DFT results

Within r²SCAN ΔSCF on r²SCAN+rVV10 geometries, a surface Hf atom (bonded to 6 O, and to N of the adsorbate; 1.8 Å below the adsorbate-free surface's top heavy atom; one of 2 alike) beside the adsorbed product of the step O-H* + Ga(NMe2)3 → O-Ga(NMe2)2* + HNMe2 on HfO2(-111) (monoclinic, hydroxylated, 2.3 terminal OH nm⁻² + 2.3 bridging OH nm⁻²) (θ = 0.76 nm⁻²) (remark: its lab check passed, but had no case like this; the product may have lower forms; less sure for a transition metal in a compound) is found to have a Hf 4f7/2 binding energy shift relative to the substrate peak of 0.09 eV, a Hf 4f7/2 XPS shift due to initial-state effects, measured from the substrate's own peak of 0.07 eV and a screening component of the substrate-referenced hafnium 4f7/2 binding-energy shift of 0.02 eV.